Calculated properties

[MACE-MPA-0 (machine-learned potential)] rhombohedral MgPbO3 (magnesium lead oxide) (space group R3c): formation energy from the elements = -1.8 eV/atom
[r2SCAN meta-GGA] W3Re7 (space group P3m1): mass density = 20.28 g/cc, mean NN distance = 2.718 Å, length of lattice vector a = 2.764 Å, cell parameter along the c axis = 22.96 Å, W-site bond length averaged over the 12 nearest neighbours = 2.819 Å